Computed values

one N atom replacing one O atom in a-InGaZnO4, charge -1, as a nitride ion, with N bonded to Zn at 1.89 Å, In at 2.00 Å, In at 2.04 Å / r2SCAN (remark: a learned potential made the glass; in a larger cell the conduction band may take its electrons) / highest harmonic vibrational frequency of the defect atoms (host fixed) 743 cm^-1 / atoms-in-molecules (AIM) charge on that nitrogen atom -1.47 e